- reaction Ru(C6H6)(tmm)(g) + 4 CH3CH2OH(g) → Ru(s) + 4 CH3CHO(g) + 5 C2H4(g), tmm: trimethylenemethane: optB88-vdW//rev-vdW-DF2 (remark: this method missed its lab check, putting depositions too far uphill) electronic reaction energy 2.73 eV, reaction free energy with each gas at 1 bar (200 °C) -1.23 eV, reaction free energy with each gas at 1 bar (300 °C) -1.94 eV, reaction free energy with each gas at 1 bar (400 °C) -2.64 eV
- reaction 3 Rh(C2H4)2Cp(g) + 4 SiH4(g) → Rh3Si4(s) + 3 CpH(g) + 6 C2H4(g) + 13/2 H2(g): r²SCAN+rVV10//rev-vdW-DF2 (remark: this method missed its lab check, putting depositions too far uphill) electronic reaction energy -4.45 eV, reaction free energy with each gas at 1 bar (200 °C) -10.17 eV, reaction free energy with each gas at 1 bar (300 °C) -11.30 eV, reaction free energy with each gas at 1 bar (400 °C) -12.41 eV
- net reaction MoCl4(gas) + 4 BH3(gas) → Mo(solid) + 4 BH2Cl(gas) + 2 H2(gas): r²SCAN+rVV10//rev-vdW-DF2 (remark: this method missed its lab check, putting depositions too far uphill) electronic reaction energy -2.94 eV, reaction free energy with each gas at 1 bar (200 °C) -3.49 eV, reaction free energy with each gas at 1 bar (300 °C) -3.59 eV, reaction free energy with each gas at 1 bar (400 °C) -3.69 eV
- reaction Nb(CH3O)5(g) + Si2Cl6(g) + 1/2 H2(g) → NbSi2(s) + 5 HCHO(g) + 6 HCl(g): r²SCAN+rVV10//rev-vdW-DF2 (remark: this method missed its lab check, putting depositions too far uphill) electronic reaction energy 12.98 eV, reaction free energy with each gas at 1 bar (200 °C) 6.35 eV, reaction free energy with each gas at 1 bar (300 °C) 5.18 eV, reaction free energy with each gas at 1 bar (400 °C) 4.02 eV
- reaction Rh(CH2CHCH2)(CO)2(g) → Rh(s) + 3/2 C2H2(g) + 2 CO(g) + H2(g): r²SCAN+rVV10//rev-vdW-DF2 (remark: this method missed its lab check, putting depositions too far uphill) electronic reaction energy 4.89 eV, reaction free energy with each gas at 1 bar (200 °C) 2.19 eV, reaction free energy with each gas at 1 bar (300 °C) 1.71 eV, reaction free energy with each gas at 1 bar (400 °C) 1.23 eV
- reaction IrF6(g) + 2 NH3(g) → Ir(s) + N2(g) + 6 HF(g): rev-vdW-DF2 (remark: this method missed its lab check, putting depositions too far uphill) electronic reaction energy -4.30 eV, reaction free energy with each gas at 1 bar (200 °C) -7.21 eV, reaction free energy with each gas at 1 bar (300 °C) -7.77 eV, reaction free energy with each gas at 1 bar (400 °C) -8.32 eV
- reaction 23/2 NiAl(s) + Ni(Me-amd)2(g) → 5/2 Ni5Al3(s) + 4 AlN(s) + 7/2 C(s) + 9/2 CH4(g), Me-amd: N,N'-dimethylacetamidinate: RPBE//rev-vdW-DF2 (remark: this method missed its lab check, putting depositions too far uphill) electronic reaction energy -10.34 eV, reaction free energy with each gas at 1 bar (200 °C) -11.93 eV, reaction free energy with each gas at 1 bar (300 °C) -12.19 eV, reaction free energy with each gas at 1 bar (400 °C) -12.44 eV
- reaction Ni(iPr-amd)2(g) + 3/2 SiH3Cl(g) → NiSi(s) + 2 CH3CH(CH3)NC(CH3)NC(CH3)CH3(g) + 1/2 SiHCl3(g) + 3 H2(g), iPr-amd: N,N'-diisopropylacetamidinate: r²SCAN+rVV10//rev-vdW-DF2 (remark: this method missed its lab check, putting depositions too far uphill) electronic reaction energy -0.18 eV, reaction free energy with each gas at 1 bar (200 °C) -2.66 eV, reaction free energy with each gas at 1 bar (300 °C) -3.09 eV, reaction free energy with each gas at 1 bar (400 °C) -3.53 eV
- reaction Ni(CO)4(g) + 2 SiH3CH3(g) → NiSi2(s) + 4 CO(g) + 2 H2(g) + 2 CH4(g): rev-vdW-DF2 (remark: this method missed its lab check, putting depositions too far uphill) electronic reaction energy 0.92 eV, reaction free energy with each gas at 1 bar (200 °C) -2.08 eV, reaction free energy with each gas at 1 bar (300 °C) -2.67 eV, reaction free energy with each gas at 1 bar (400 °C) -3.25 eV
- reaction Pt(PF3)4(g) + 2 SiH3Cl(g) → PtSi(s) + 4 PF3(g) + SiCl2(g) + 3 H2(g): rev-vdW-DF2 (remark: this method missed its lab check, putting depositions too far uphill) electronic reaction energy 1.47 eV, reaction free energy with each gas at 1 bar (200 °C) -2.30 eV, reaction free energy with each gas at 1 bar (300 °C) -3.00 eV, reaction free energy with each gas at 1 bar (400 °C) -3.69 eV
- reaction MoH2Cp2(g) + 2/3 Si3H8(g) → MoSi2(s) + CpH(g) + 5/2 C2H2(g) + 19/6 H2(g): RPBE//rev-vdW-DF2 (remark: this method missed its lab check, putting depositions too far uphill) electronic reaction energy 3.19 eV, reaction free energy with each gas at 1 bar (200 °C) -0.35 eV, reaction free energy with each gas at 1 bar (300 °C) -1.02 eV, reaction free energy with each gas at 1 bar (400 °C) -1.70 eV
- reaction WO2Cl2(g) + 5/3 Si3H8(g) → WSi2(s) + SiCl2(g) + 2 SiO(g) + 20/3 H2(g): optB88-vdW//rev-vdW-DF2 (remark: this method missed its lab check, putting depositions too far uphill) electronic reaction energy 2.10 eV, reaction free energy with each gas at 1 bar (200 °C) -1.99 eV, reaction free energy with each gas at 1 bar (300 °C) -2.76 eV, reaction free energy with each gas at 1 bar (400 °C) -3.53 eV
- reaction 2 Ru(tmm)(CO)3(g) + 3 SiH4(g) → Ru2Si3(s) + 4 C2H2(g) + 6 CO(g) + 8 H2(g), tmm: trimethylenemethane: rev-vdW-DF2 (remark: this method missed its lab check, putting depositions too far uphill) electronic reaction energy 10.38 eV, reaction free energy with each gas at 1 bar (200 °C) 0.70 eV, reaction free energy with each gas at 1 bar (300 °C) -1.06 eV, reaction free energy with each gas at 1 bar (400 °C) -2.83 eV
- reaction Ti(N(CH3)2)2Cl2(g) + 3/2 Si2H6(g) → TiSi2(s) + 2 CH3NCH2(g) + SiCl2(g) + 11/2 H2(g): r²SCAN+rVV10//rev-vdW-DF2 (remark: this method missed its lab check, putting depositions too far uphill) electronic reaction energy 4.53 eV, reaction free energy with each gas at 1 bar (200 °C) 0.56 eV, reaction free energy with each gas at 1 bar (300 °C) -0.15 eV, reaction free energy with each gas at 1 bar (400 °C) -0.86 eV
- reaction 4 CoAl(s) + Co(acac)3(g) → 2 Al2O3(s) + 5 Co(s) + 39/4 C(s) + 21/4 CH4(g), acac: acetylacetonate: r²SCAN+rVV10//rev-vdW-DF2 (remark: this method missed its lab check, putting depositions too far uphill) electronic reaction energy -20.88 eV, reaction free energy with each gas at 1 bar (200 °C) -23.10 eV, reaction free energy with each gas at 1 bar (300 °C) -23.48 eV, reaction free energy with each gas at 1 bar (400 °C) -23.82 eV
- the reaction Ru(tmm)(CO)3(g) + SiH3CH3(g) → RuSi(s) + 5/3 CH3CCH(g) + 3 CO(g) + 8/3 H2(g), tmm: trimethylenemethane: RPBE//rev-vdW-DF2 (remark: this method missed its lab check, putting depositions too far uphill) electronic reaction energy 4.10 eV, reaction free energy with each gas at 1 bar (200 °C) 0.02 eV, reaction free energy with each gas at 1 bar (300 °C) -0.72 eV, reaction free energy with each gas at 1 bar (400 °C) -1.46 eV